Computed values

Calculations on the (100) surface plane of ScPt2Zn in I-4m2, no. 119 (thickness t = 5.7 Å) with hybrid DFT (HSE06) yield a work function Φ of 4.4 eV. Calculations on the (110) surface plane of Ta3Nb4Rh in P4/mmm, no. 123 (thickness t = 11.5 Å) with DFT (r2SCAN) yield a work function Φ of 4.5 eV. Calculations on the point defect Ti_Ta (site 1 of 2) in 6R-tantalum disulphide (sublattice concentration 1/8) with DFT (r2SCAN) (remark: doubtful: the cells may differ in a second way, such as a distortion that only some of them made, so their differences needn't come from the stated change) yield a density of states N(E) averaged over approximately E_F ± 0.4 eV of 0.464 states/eV per atom. Calculations on the neutral point defect Cl_As (site 1 of 2) in Ba4As2ClI in P2/m, no. 10 (32-atom supercell) with r2SCAN+rVV10 yield a calculated largest spacing between adjacent energy levels near the Fermi level of 1.235 eV and a calculated E_LUMO − E_HOMO of 0.000 eV. Calculations on ZrMnZn2Cu2 in Imm2 with PET-OMat-S (machine-learned potential) yield a heat of formation of -0.1 eV atom⁻¹. With DFT (r2SCAN), we obtain for the point defect Zn_Si in Ti2Si in I4/mcm, no. 140 (sublattice concentration 1/8) an a of 6.154 Å, a cell length c of 4.922 Å, a mean dopant–neighbour distance over the 10 closest atoms of 2.624 Å and an atomic volume change ΔΩ/Ω_0 of 0.713 %. With DFT-PBEsol, we obtain for Ag3SF2 in Immm, no. 71 a cell volume per atom of 16 Å³ per atom. Calculations on the neutral point defect V_S (6-fold site) in Ba6ZrS8 in Fm-3m, no. 225 (30-atom supercell, referenced to the pure elements) with DFT-PBEsol yield a defect formation energy of 4.8 eV. With r2SCAN+rVV10, we obtain for the (010) surface plane of SrMgH4 in Cmc21, no. 36 (thickness t = 13.3 Å) (remark: doubtful: it includes the strain energy of another functional's geometry) a surface formation energy of 0.5 J/m². With HSEsol, we obtain for the (101) surface plane of La4RhPd in P4/mcc, no. 124 (thickness t = 7.1 Å) (remark: doubtful: it includes the strain energy of another functional's geometry) a surface formation energy of 0.8 J/m². With DFT (r2SCAN), we obtain for the point defect La_Y in YMnCrSi2 in I-4m2, no. 119 (sublattice concentration 1/5) a density of states N(E) averaged over approximately E_F ± 0.4 eV of 0.467 states/eV per atom, a spin polarization near E_F of 6.50 %, a cell spin magnetic moment of 1.764 Bohr magnetons and a max. atomic spin moment m_s of 3.236 Bohr magnetons. With DFT-PBEsol, we obtain for MgCdSSe in Pm, no. 6 a modulus of rigidity (Hill average) of 16.40 GPa, a VRH-averaged elastic modulus E of 44.66 GPa, a Hill-averaged Poisson ratio of 0.362, a longitudinal wave speed c_L in a polycrystal of 4.314 km/s and a transverse elastic wave velocity in the polycrystal of 2.007 km/s. With DFT (r2SCAN), we obtain for the neutral point defect Sc_Ga (4-fold site) in Sr2ScAu4Ga3 in P-4m2, no. 115 (30-atom supercell) a mean outward relaxation of the nearest neighbours around the defect of -0.030 Å and a maximum host-atom displacement of 0.236 Å. With rev-vdW-DF2, we obtain for PtIn2 in Fm-3m a density of states N(E) averaged over approximately E_F ± 0.4 eV of 0.435 states/eV per atom. Calculations on the point defect Cd_Sc in ScGaAlInN4 in Pm, no. 6 (sublattice concentration 1/4) with DFT-PBEsol yield a cell spin magnetic moment of 1 Bohr magnetons and a max. atomic spin moment m_s of 0.274 Bohr magnetons. Calculations on the (001) surface plane of beryllium diphosphide (BeP2) in P21/c, no. 14 (thickness t = 6.9 Å) with rSCAN yield a calculated minimum direct band gap of 1.649 eV.